optB86b-vdW run on PtTiGeSi in No. 31 finished: near-Fermi-level density of states (DOS, window half-width ≈ 0.2 eV) = 0.399 states/eV per atom
HSE06 run on TaZr3C4 in No. 221, lattice fixed to that of TaTi3C4 finished: near-Fermi-level density of states (DOS, window half-width ≈ 0.2 eV) = 0.163 states/eV per atom
MS1 run on SrMgAl4 in No. 191 finished: near-Fermi-level density of states (DOS, window half-width ≈ 0.2 eV) = 0.395 states/eV per atom
LDA run on HfIrCoAl in No. 216 finished: near-Fermi-level density of states (DOS, window half-width ≈ 0.2 eV) = 0.659 states/eV per atom, mean carrier speed at the Fermi energy = 3.239 10⁵ m/s, spin polarization ratio near the Fermi energy = -13.86 %
HISS run on AgTaW2Mo4 in No. 123 finished: near-Fermi-level density of states (DOS, window half-width ≈ 0.2 eV) = 0.457 states/eV per atom
r2SCAN+SOC run on Sn2Ge3C in No. 8 finished: near-Fermi-level density of states (DOS, window half-width ≈ 0.2 eV) = 0.045 states/eV per atom
r2SCAN run on CrRh2 in No. 71 (remark: not the ground state; doubtful: a missing or small moment may come from starting with too little spin, or none) finished: near-Fermi-level density of states (DOS, window half-width ≈ 0.2 eV) = 1.209 states/eV per atom
r2SCAN run on TaNi5 in No. 189, lattice fixed to that of VNi5 finished: near-Fermi-level density of states (DOS, window half-width ≈ 0.2 eV) = 0.721 states/eV per atom